When the etch step (*O)SiF3 + HF(g) + NH3(g) → *OH + NH3(g) + SiF4(g) (HF breaking the last Si-O back bond, with NH3 as the proton's relay; once the site has reacted with 2 HF) on a-SiO2 (4.1 F/nm²) (Si site with initial Si-F bond lengths of 1.56, 1.57 and 1.57 Å and Si-O of 1.60 Å, cleavage of the 1.60 Å bond, 1.45 nm² surface cell) is calculated with HSE06-D3(BJ)//r²SCAN+rVV10 (remark: one edge is a state of the slab's back; one patch of a glass that a learned potential made; one site of one small amorphous model; the saddle covers only a later part of the step; the surface is metastable, as it has a lower form), the theoretical energy gap Eg of the thin slab with its surface states at the transition state is 7.13 eV.
We ran HSE06-D3(BJ)//r²SCAN+rVV10 on the etch step (*N)2(*NH)SiF + HF(g) + H2O(g) → (*N)(*NH)SiF2 + *NH + H2O(g) (HF breaking the Si-N back bond (to *N), with H2O as the proton's relay) on amorphous Si3N4 surface with 4.3 F/nm² and 4.3 NH/nm² (Si center, neighbors before reaction F (1.59 Å), N (1.69 Å), N (1.80 Å) and N (1.84 Å), scission of the 1.80 Å bond, 1.16 nm² cell) (remark: one patch of a glass that a learned potential made; one site of one small amorphous model; the surface is metastable, as it has a lower form) and found that its theoretical energy gap Eg of the thin slab with its surface states prior to the reaction is 4.97 eV, its pre-reaction highest occupied energy level of the slab with respect to vacuum is -6.93 eV, its lowest unoccupied level of the slab relative to the vacuum level before reaction is -1.96 eV and its theoretical energy gap Eg of the thin slab with its surface states at the transition state is 5.04 eV.